Simulation summary

With RPBE//r2SCAN+rVV10, we obtain for the reaction O-H* + MoOCl4 → O-MoCl4(OH)* (addition across a double bond) on OH-terminated α-cristobalite SiO$_2$(101), 4.9 single SiOH/nm² (1.63 nm² cell) (remark: not checked against measurements; a higher saddle may lie on the way) an energy barrier measured from the adsorbed state of 1.22 eV, an energy of the transition state above the separated reactants of 1.51 eV, an E$_a$,rev of 0.65 eV and an overall activation energy, largest rise from any state to a later one of 1.51 eV.
Calculations on the ligand transfer Cl* + Zn(C2H5)2 → C2H5* + ZnCl(C2H5), which hands C2H5 to a top Co atom (originally bonded to 5 Cl) on (10$\bar{1}$4) CoCl$_2$ (1.49 nm² cell) with r2SCAN+rVV10 (remark: this method missed its lab check on barriers; a lower path may exist; a spin crossing wasn't calculated) yield an energy barrier from the adsorbed state of 0.82 eV and a ΔE$_{TS}$ (relative to the separated reactants) of -0.07 eV.
Calculations on the reaction B2H6(g) → BH3* + BH3(g) (dissociative adsorption; one BH3 stays on the C atom) at the two atoms of one dimer (bare Si and bare C) on otherwise hydrogen-covered silicon (001)-(2×1) surface (2.36 nm² cell) with RPBE//r2SCAN+rVV10 (remark: r2SCAN+rVV10 missed its lab check on barriers; the saddle covers only part of the step) yield an energy barrier measured from the adsorbed state of 0.27 eV, an energy of the transition state above the separated reactants of 0.39 eV and an overall reaction barrier, maximum energy rise from any state to a subsequent state, including product desorption of 0.39 eV.
With RPBE//r2SCAN+rVV10, we obtain for the reaction NMe2* → NMe* + CH3* (ligand's decomposition on a metal; following HNMe2 → NMe2* + H) on bare Ir(111) facet (1.02 nm² cell) an activation energy of 1.59 eV and an E$_a$,rev of 1.93 eV.